## Cd3ZnO4(010) slab [Pmn21, no. 31], Cd2O2-terminated, with CdZnO beneath, from the bulk band edges
HSE06 hybrid DFT results
E_vac − E_CBM: 5.1 eV